First-principles data

Crystal	Space group	Case	Theory	Remark	Result
Nb2N	P-31m	dissolved Rh, rich limits set by the pure elements or spontaneous vacancies, ignoring other compounds	DFT-r2SCAN	this method missed its lab check	Nb-rich equilibrium activation enthalpy of diffusion via V_Nb, with its most stable site as the zero of energy 5.43 eV; activation energy for Nb-vacancy-mediated diffusion at equilibrium under N-rich conditions, referenced to the most stable site 3.85 eV
SiHOC(CF3)(CHC(CF3)(O))* → SiOC(CF3)(CHC(CF3)(O))* + H* on Ir(100)	-	-	optB88-vdW//rev-vdW-DF2	not checked against measurements	ΔE_rxn (species adsorbed separately) -0.14 eV
α-alumina	-	Pt_Al, total magnetic moment 2 μB for q = -1 and 1 μB for q = -2	HISS	one charge is never the lowest (negative U); such values missed their lab check	emission FWHM at 0 K for electron capture in charge state -1 0.58 eV; spectral width of the emission at T = 0 K (h⁺ capture, initial q = -2) 0.61 eV
gas-phase dissociation PMe2(OiPr)⁺ → PMe(OiPr) + CH3⁺	-	-	ωB97M-V//ωB97X-D3(BJ)	not checked against measurements	dissociation energy at 0 K 5.21 eV
adsorbate-free m-HfO2(-111)	-	ligand transfer O* + BBr3 → O-BBr2* + Br*, which hands Br to a top Hf atom (originally bonded to 6 O), 1.31 nm² slab cell	HSE06-D3(BJ)//r2SCAN+rVV10	not checked against measurements; a higher saddle may lie on the way; the saddle covers only part of the step	transition-state energy relative to the final state, ETS − EFS 0.25 eV
quartz (silica)	P3_221	Zr_Si–H_i center, ground-state configuration in each charge state	DFT-r2SCAN	not checked against measurements	relaxation volume in charge state +1 with the Fermi level at the valence band maximum 17.7 Å³; relaxation volume of the defect with charge +1, electron chemical potential at the CBM 32.7 Å³; biaxial strain coefficient of the formation energy ((001) plane, tensile strain positive) in charge state +1, Fermi energy at the valence-band maximum -69 meV/%; dE_f/dε for uniaxial stress ∥ [100] (ε > 0 in tension, q = +1, EF = E_VBM, min. over orientations) -77 meV/%; maximum strain derivative of the defect formation energy over orientations, uniaxial tension along [100], charge state +1, Fermi level at the VBM 31 meV/%
In interstitial in a-HfO2	-	cell average, taking the minimum-energy configuration from each cell	DFT-r2SCAN	not checked against measurements; a learned potential made the glass	ε(3+/+) − Ev 2.49 eV
gas-phase dissociation GaMe3(NHMe2) → GaMe3 + HNMe2	-	-	CCSD(T)//ωB97X-D3(BJ)	not checked against measurements	bond dissociation energy at 0 K 0.94 eV
Si₂Ge-back-bonded Ge dangling bond near the interface of SiO2 with strain-free Si0.5Ge0.5(001)	-	0.6 Å deep in Si0.5Ge0.5, measured from interface 2	HISS	one site in one model; one charge is only metastable; the same calculation in HSE06 failed its lab check on Si and SiC	Et − Ev (+1/0), Si0.5Ge0.5 -0.26 eV
cobalt	P6_3/mmc	under equibiaxial tensile strain in the (10-10) plane, relaxed along the normal	DFT-PBEsol	-	stiffness of the softest long-wavelength acoustic mode at 6% biaxial strain 40.2 GPa
diamond cubic Si	Fd-3m	Au on Si's site next to Ga on Si's site, charge +1, spin 1/2, about Cs symmetry, nucleus: Si with 4 Si at 2.35 to 2.36 Å, 3.75 Å from the atom with the most spin, mean of 2 alike	r2SCAN on HSE06 geometries	the isotropic part lacks core polarization	²⁹Si isotropic hf coupling (Axx + Ayy + Azz)/3 -17.7 MHz; ²⁹Si anisotropic HFCC A_aniso (A∥ = A_iso + 2A_aniso) -4.37 MHz
a free-standing (0001) film of 7 cation layers cut from wurtzite (P63mc) ZnO	-	2×2 cell, with 2 × (OH⁻ added on the positive face and H⁺ added on the negative face), doped with 1 Ca for Zn per 36 Å² cell, dopants in the outermost cation layer at the polarization's negative face	r2SCAN+rVV10	not checked against measurements	mean Δ bond vector, doped vs undoped, cation layer 1 from the positive end of the polarization 0.00 Å; mean Δ bond vector, doped vs undoped, cation layer 2 from the positive end of the polarization 0.00 Å; mean Δ bond vector, doped vs undoped, cation layer 3 from the positive end of the polarization 0.00 Å; mean Δ bond vector, doped vs undoped, cation layer 4 from the positive end of the polarization 0.01 Å; mean Δ bond vector, doped vs undoped, cation layer 5 from the positive end of the polarization 0.02 Å; mean Δ bond vector, doped vs undoped, cation layer 6 from the positive end of the polarization 0.03 Å